DFT results

(1 0 0) Sn3Se4 surface [C2/m, no. 12], half a plane of Sn termination above 2 Se; r²SCAN+rVV10; mean in-plane tensile surface stress: 0.6 N/m
α-Al2O3, molybdenum substituting for aluminum (MoAl); HSE06; trap level Et − Ev (0/-1): 6.70 eV; trap depth Ec − Et (0/-1): 1.39 eV; trap level Et − Ev (-1/-2): 7.85 eV; trap depth Ec − Et (-1/-2): 0.24 eV
(1 0 0) C15 HfZn2 surface, half a plane of Hf termination above 2 Zn; r2SCAN; local magnetic moment of the topmost Hf atoms: 0.51 μB
SrTa4O11 [P6322, no. 182]; r2SCAN; ΔEf: -3.22 eV/atom
(0001) Zr5NiSb3 surface [P63/mcm, no. 193], half a plane of Zr2Ni termination above Zr3Sb3; r2SCAN; work function Φ: 3.31 eV
(0 1 0) PuCoAl surface [Amm2, no. 38], Pu termination above Co; r2SCAN; work function Φ: 2.97 eV
(0 0 1) SmTiO3Cl surface [C2/m, no. 12], Cl termination above Sm, from the bulk band edges; r2SCAN (remark: 4f levels left out); conduction band minimum below the vacuum level: 3.87 eV
corundum-type Mg4Ta2O9, hydrogen interstitial defect (H_i), in the growth that favours it most; r²SCAN with HSE06 band edges; formation energy for EF in the middle of the band gap: 0.94 eV